{"compound": "Al5La4Si3H4", "space_group": "No. 25", "system": "element: H", "method": "GGA-PBE", "average binding energy of the H atoms [eV/atom]": 0.14, "(V_filled − V_empty)/V_empty for H insertion [%]": 0.3, "E_hull of the fully H-depleted phase (that phase excluded from the hull) [meV per atom]": 6, "magnitude of the volume expansion relative to the H-free host [%]": 0.3, "binding energy averaged over the H atoms [eV]": 0.14}
{"compound": "Ti3SbH3", "space_group": "Pm-3n", "system": "element: H", "method": "r²SCAN", "average binding energy of the H atoms [eV/atom]": 0.69, "(V_filled − V_empty)/V_empty for H insertion [%]": 7.3, "E_hull of the fully H-depleted phase (that phase excluded from the hull) [meV per atom]": -35, "magnitude of the volume expansion relative to the H-free host [%]": 7.3, "binding energy averaged over the H atoms [eV]": 0.69}
{"compound": "Ta7Mg2H11", "space_group": "No. 5", "system": "element: H", "method": "r²SCAN", "average binding energy of the H atoms [eV/atom]": 0.47, "(V_filled − V_empty)/V_empty for H insertion [%]": 13.7, "E_hull of the fully H-depleted phase (that phase excluded from the hull) [meV per atom]": 146}